CdSn3Se4 [R-3m], (10-10) surface, 6.0 Å film / r²SCAN+SOC (remark: doubtful: it includes the strain energy of another functional's geometry) / surface energy 0.28 J/m2
GeP [R-3m], sheet, 4 layers / rVV10 / work function 5.01 eV
monoclinic Ag$_{2}$Au$_{6}$InSb [C2] / DFT-PBEsol / mean distance from Sb to its 12 nearest neighbours 2.964 Å / mean distance from In to its 12 nearest neighbours 2.939 Å
monoclinic Ta$_{3}$Mo$_{8}$ [C2/m] / PET-MAD-S 1.6 (machine-learned potential) / shear modulus (Hill average) 92.72 GPa / Young's modulus (Hill average) 237.4 GPa / Poisson's ratio (Hill average) 0.280 / longitudinal speed of sound in a polycrystal 5.000 km/s / transverse speed of sound in a polycrystal 2.762 km/s / elastic Debye temperature 361.6 K
Sr2CdSb2 [Cmc21], (010) surface, 8.8 Å film / DFT-HSE06 / theoretical band gap 1.12 eV
tetragonal V$_{3}$B$_{2}$ [P4/mbm], Pb substituting for vanadium (6-fold site), 1 of 18 replaced / PET-OMat-S (machine-learned potential) / substitution energy 6.68 eV
monoclinic Ti$_{4}$CoAl$_{3}$ [Cm], Ir substituting for Co, 1 of 5 replaced / DFT-PBEsol / density of states within about 0.4 eV of the Fermi level 0.943 states/eV per atom
(110)-oriented cubic Mn$_{3}$Co surface [Fm$\bar{3}$m], 6.0 Å thin film / DFT-PBEsol (remark: doubtful) / surface energy 2.56 J/m2